Simulation summary

When NbMoGe4 (#12) is calculated with GAM, the N(E) within ~0.2 eV of E_F is 0.305 states/eV per atom.
We ran HSE on LiNbO3-type ZnGeO3 and found that its computed VBM–CBM gap is 3.63 eV.
When MgGdCu2 (#225) is calculated with HSE, the frequency of the lowest Γ-point optical mode (negative values denote imaginary frequencies) is 83.34 cm^-1.
When Ga2O3 (Pbcn) (-2% uniaxial strain along [001]) is calculated with HSE, the frequency of the lowest Γ-point optical mode (negative values denote imaginary frequencies) is 137.3 cm^-1.
We ran r²SCAN on Hf2Ta2CN3 (P3m1) and found that its average volume per atom is 11.2 Å3/atom.
We ran PET-MAD-S 1.6 (machine-learned potential) on FrK2H3 (#164) and found that its average volume per atom is 26.7 Å3/atom.
We ran HSE on Ti4GePN2 (#187) (on the lattice of V4GePN2) and found that its computed VBM–CBM gap is 0.00 eV.
We ran r²SCAN+rVV10 on Hg3S2Se (#15) (on the lattice of Pb3S2Se) and found that its computed VBM–CBM gap is 0.43 eV.
When ordered LaMn2Al0.5Ga1.5C (#107) is calculated with r²SCAN, the total magnetic moment per atom is 0.87 μ_B/atom.
We ran r²SCAN on YInGaAlAs4 (#6) (remark: doubtful) and found that its average high-frequency dielectric constant is 10.09 and its long-wavelength index of refraction (isotropic average) is 3.176.
We ran DFT-LDA on In2CH2 (#164) and found that its average volume per atom is 15.3 Å3/atom.
When IrAlO4 (#109) is calculated with rev-vdW-DF2, the N(E) within ~0.4 eV of E_F is 0.347 states/eV per atom.
We ran SevenNet-l3i5 (machine-learned potential) on Ti2Pt2GeSi (P-4m2) (remark: without LO-TO splitting) and found that its highest optical phonon frequency at Γ is 279 cm^-1.
When Hf2ZrTi3N6 (#12) (+1.6% uniaxial strain along [100]) is calculated with HSE03+SOC, the computed VBM–CBM gap is 0.00 eV.
When Ta2Nb2Pt (#8) (+1.2% uniaxial strain along [010]) is calculated with r²SCAN, the N(E) within ~0.2 eV of E_F is 0.759 states/eV per atom, the E(ε) − E(0) is 1.325 meV per atom and the uniaxial tensile stress (negative in compression) is 1.991 GPa.
When TiRuAuPt (Pmmm) (on the lattice of TiRuIrPt) is calculated with AM05, the N(E) within ~0.2 eV of E_F is 0.645 states/eV per atom and the average v_F is 3.507 10⁵ m/s.